Calculated properties

r²SCAN predicts that B3 Ir3 Pt1 [R-3, rhombohedral] has a lightness in the CIE L*a*b* color space of 78, an a* (CIELAB colour) of 1, a CIE b* of 7 and a chroma (C*_ab) of 7.